{"compound": "BaCd4La", "space_group": "F-43m, No. 216", "method": "PBEsol", "mean atomic volume [Å³ per atom]": 27}